First-principles data

We ran revPBE on a (11-20) slab of MgCu$_3$ (space group No. 166) (5.4 Å film) and found that its work function φ is 3.35 eV.
When the (0001) surface of hcp Ru (space group P63/mmc) (17.2 Å film) is calculated with GGA-PBE, the work function φ is 4.98 eV. In experiments on it, the work function is 5.52 eV (single crystal, (0001) face, photoemission).
We ran r²SCAN on a (110) slab of CuSe (space group No. 216) (9.6 Å film) and found that its work function φ is 5.95 eV.
When a (100) slab of Hf$_3$Ge$_2$ (space group No. 127) (10.8 Å film) is calculated with GGA-PBEsol, the work function φ is 3.93 eV.
We ran GGA-PBE on an isolated sheet of TaPtS$_3$Se (remark: doubtful) and found that its work function φ is 4.94 eV.
We ran GGA-PBEsol on the (0001) surface of Au2Cu (space group P-3m1) (6.6 Å film) (remark: doubtful: the k-mesh, or the interpolation on it, may be too coarse) and found that its work function φ is 4.89 eV.
When a (110) slab of ScTaGe$_4$ (space group No. 22) (8.8 Å film) is calculated with GGA-PBEsol, the work function φ is 4.20 eV.
When the (11-20) surface of α-NiS (space group P63/mmc) (3.4 Å film) is calculated with GGA-PBEsol, the work function φ is 4.97 eV.
When a (100) slab of rutile RuO$_2$ (6.7 Å film) is calculated with r²SCAN, the work function φ is 5.78 eV. In the lab, RuO2 (P42/mnm) shows a work function of 4.95 eV (uniformly oxidised above 600 C).
We ran DFT-LDA on a (010) slab of RbKRe$_4$As$_4$ (space group No. 12) (7.9 Å film) and found that its work function φ is 4.36 eV.
We ran WC on a (100) slab of ordered W$_{0.5}$Mo$_{0.5}$Si$_2$ (space group No. 12) (3.9 Å film) and found that its work function φ is 4.50 eV.
When a (110) slab of TaWMo$_2$ (space group No. 225) (4.5 Å film) is calculated with optB88-vdW, the work function φ is 4.66 eV.